{"formula": "OsCl2F6", "sg": "R-3, No. 148", "xc": "DFT-LDA", "spin polarization ratio near the Fermi energy [%]": 97.77, "maximum spin magnetic moment on a single atom [μB]": 1.423}
{"formula": "manganese telluride (MnTe2)", "sg": "Fd-3m, No. 227", "xc": "r²SCAN", "remark": "doubtful: differences from other cells or methods may come from unequal k-meshes, smearings or other settings", "spin polarization ratio near the Fermi energy [%]": 60.24}
{"formula": "barium vanadium oxide (BaV3O8)", "sg": "C2/m, No. 12", "xc": "DFT-LDA", "spin polarization ratio near the Fermi energy [%]": 76.76, "maximum spin magnetic moment on a single atom [μB]": 0.798}
{"formula": "BaEuAg2Cu2Ge4", "sg": "C222", "case": "+2% uniaxial strain along [001]", "xc": "GGA-PBEsol", "spin polarization ratio near the Fermi energy [%]": 52.62, "maximum spin magnetic moment on a single atom [μB]": 6.744, "elastic strain energy [meV per atom]": 1.815, "stress along the uniaxial loading direction (positive for tension) [GPa]": 1.478}
{"formula": "rubidium praseodymium selenide (RbPrSe2)", "sg": "R-3m, No. 166", "case": "(10-10)-plane biaxial strain: +2.4%, cell clamped out of plane", "xc": "GGA-PBEsol", "spin polarization ratio near the Fermi energy [%]": 100, "maximum spin magnetic moment on a single atom [μB]": 1.953, "mean biaxial stress (tension positive) [GPa]": 1.692}
{"formula": "LaCuV2O7Cl", "sg": "P4/mmm, No. 123", "xc": "r²SCAN", "spin polarization ratio near the Fermi energy [%]": -20.90, "maximum spin magnetic moment on a single atom [μB]": 0.622}
{"formula": "vanadium tin titanium sulfide (VSnTiS6)", "sg": "Cm, No. 8", "xc": "vdW-DF-cx", "spin polarization ratio near the Fermi energy [%]": 64.91, "maximum spin magnetic moment on a single atom [μB]": 0.911}
{"formula": "Re-Fe compound Re5Fe", "sg": "Cmmm, No. 65", "xc": "GGA-PBEsol", "spin polarization ratio near the Fermi energy [%]": -5.18, "Voigt–Reuss–Hill shear modulus [GPa]": 175.8, "VRH-averaged elastic modulus E [GPa]": 454.4, "Poisson's ratio (Hill)": 0.292, "isotropic aggregate V_P [km s⁻¹]": 5.516, "polycrystalline shear wave velocity [km s⁻¹]": 2.990}
{"formula": "Co-Ni compound CoNi3", "sg": "P-6m2, No. 187", "case": "(0001)-plane biaxial strain: +1.5%, cell clamped out of plane", "xc": "HSE", "spin polarization ratio near the Fermi energy [%]": -54.09, "maximum spin magnetic moment on a single atom [μB]": 2.161, "experiment": "unstrained CoNi3 (Fm-3m): ordered moment 1.9 μB (for Co, neutron diffraction)"}
{"formula": "Ti-Ir-Co-Cu compound TiIrCoCu", "sg": "F-43m, No. 216", "xc": "MS-PBEl", "remark": "doubtful", "spin polarization ratio near the Fermi energy [%]": -73.90}
{"formula": "Hf-Fe-Al compound HfFe2Al", "sg": "P4/mmm, No. 123", "case": "ordered P4/mmm structure with 67% unlike-atom pairs", "xc": "TM", "remark": "doubtful", "spin polarization ratio near the Fermi energy [%]": -46.53}
{"formula": "strontium manganese nitride (Sr3MnN3)", "sg": "P63/m, No. 176", "case": "(0001) plane strained biaxially by +1%", "xc": "r²SCAN", "remark": "doubtful", "spin polarization ratio near the Fermi energy [%]": 71.32}
{"formula": "TaNi7", "sg": "Fm-3m", "xc": "r²SCAN", "remark": "doubtful", "spin polarization ratio near the Fermi energy [%]": -77.54, "maximum spin magnetic moment on a single atom [μB]": 0.990}
{"formula": "manganese chromium iron silicide (Mn3Cr5Fe3Si5)", "sg": "R3m, No. 160", "case": "(0001) plane strained biaxially by -3%", "xc": "r²SCAN", "remark": "doubtful", "spin polarization ratio near the Fermi energy [%]": -83.74, "maximum spin magnetic moment on a single atom [μB]": 3.034, "elastic strain energy [meV per atom]": -105.3, "mean biaxial stress (tension positive) [GPa]": -11.69}
{"formula": "Fe-Co-Ni compound Fe6CoNi", "sg": "P-6m2, No. 187", "xc": "LDA (VWN)", "remark": "doubtful", "spin polarization ratio near the Fermi energy [%]": -23.87}
{"formula": "gadolinium telluride (GdTe2)", "sg": "P4/nmm, No. 129", "case": "uniaxial strain ∥ [001]: +2%", "xc": "HSE", "spin polarization ratio near the Fermi energy [%]": 10.70, "maximum spin magnetic moment on a single atom [μB]": 6.896}
{"formula": "Rh-Ni-Cu compound Rh4NiCu5", "sg": "P3m1, No. 156", "case": "(0001) plane strained biaxially by +1%", "xc": "GGA-PBEsol", "spin polarization ratio near the Fermi energy [%]": -13.14, "maximum spin magnetic moment on a single atom [μB]": 0.639, "elastic strain energy [meV per atom]": 3.297, "mean biaxial stress (tension positive) [GPa]": 4.008}
{"formula": "Ti-Co-Cu compound Ti3Co2Cu2", "sg": "I4/mmm, No. 139", "case": "under 3 GPa", "xc": "r²SCAN", "spin polarization ratio near the Fermi energy [%]": -26.06, "maximum spin magnetic moment on a single atom [μB]": 1.329}
{"formula": "holmium nickel boride (HoNi3B2)", "sg": "P6/mmm, No. 191", "xc": "r²SCAN", "remark": "not the ground state", "spin polarization ratio near the Fermi energy [%]": -61.12, "maximum spin magnetic moment on a single atom [μB]": 3.636}
{"formula": "yttrium cobalt ruthenium germanide (Y2Co3RuGe4)", "sg": "P-4m2, No. 115", "xc": "r²SCAN", "spin polarization ratio near the Fermi energy [%]": 11.84, "Voigt–Reuss–Hill shear modulus [GPa]": 72.06, "VRH-averaged elastic modulus E [GPa]": 183.6, "elastic modulus C11 [GPa]": 227.6, "elastic modulus C12 [GPa]": 79.56, "elastic modulus C13 [GPa]": 96.47}
{"formula": "potassium nickel oxide (K3NiO2)", "sg": "P42/mnm, No. 136", "case": "(110) plane strained biaxially by -3%", "xc": "MGGAC", "spin polarization ratio near the Fermi energy [%]": -99.96, "maximum spin magnetic moment on a single atom [μB]": 0.879}
{"formula": "Sc-Zr-Fe compound Sc4ZrFe5", "sg": "P4/mmm, No. 123", "case": "under 4 GPa", "xc": "GGA-PBEsol", "remark": "doubtful", "spin polarization ratio near the Fermi energy [%]": -56.02}
{"formula": "CoSn", "sg": "Pm-3m", "case": "on the lattice of CoAl", "xc": "r²SCAN", "remark": "doubtful", "spin polarization ratio near the Fermi energy [%]": -52.75, "elastic modulus C11 [GPa]": 412.5, "maximum spin magnetic moment on a single atom [μB]": 0.313}
{"formula": "Pt2NiZn", "sg": "I4/mmm", "case": "spins ferromagnetic", "xc": "OFR2", "spin polarization ratio near the Fermi energy [%]": -51.62, "maximum spin magnetic moment on a single atom [μB]": 0.844}
{"formula": "Ce-Au-Ga compound CeAu2Ga2", "sg": "I4/mmm, No. 139", "xc": "OFR2", "spin polarization ratio near the Fermi energy [%]": 39.14}
{"formula": "Mn-Pb compound Mn7Pb", "sg": "Fm-3m, No. 225", "case": "lattice parameters set to Mn7Ge values", "xc": "r²SCAN", "spin polarization ratio near the Fermi energy [%]": -52.32, "maximum spin magnetic moment on a single atom [μB]": 3.778}
{"formula": "Fe-Ni compound Fe7Ni", "sg": "Fm-3m, No. 225", "xc": "r2SCAN+rVV10", "remark": "not the ground state", "spin polarization ratio near the Fermi energy [%]": -73.32, "maximum spin magnetic moment on a single atom [μB]": 2.909}
{"formula": "Co-Cu-In compound Co2Cu3In5", "sg": "P3m1, No. 156", "xc": "AM05", "spin polarization ratio near the Fermi energy [%]": -24.71, "maximum spin magnetic moment on a single atom [μB]": 0.786}
{"formula": "Mn-Fe-Ni compound Mn2Fe3Ni2", "sg": "I4mm, No. 107", "case": "(110) plane strained biaxially by -3%", "xc": "GGA-PBEsol", "remark": "doubtful: the cells may be in different spin or electronic states, so their differences needn't come from the stated change", "spin polarization ratio near the Fermi energy [%]": 19.87, "maximum spin magnetic moment on a single atom [μB]": 1.855, "elastic strain energy [meV per atom]": 8.179}
{"formula": "VClBr3", "sg": "Pmn21, No. 31", "case": "under 2 GPa", "xc": "r2SCAN+D3(BJ)", "spin polarization ratio near the Fermi energy [%]": 100}
{"formula": "manganese titanium vanadium oxide (MnTiVO4)", "sg": "Cm, No. 8", "case": "(010) plane strained biaxially by +1.6%", "xc": "r²SCAN", "spin polarization ratio near the Fermi energy [%]": -17.74, "maximum spin magnetic moment on a single atom [μB]": 4.377}
{"formula": "tantalum cobalt selenide (TaCoSe5)", "sg": "Cmcm, No. 63", "case": "lattice parameters set to TaCoTe5 values", "xc": "r²SCAN", "spin polarization ratio near the Fermi energy [%]": -45.28, "maximum spin magnetic moment on a single atom [μB]": 1.762}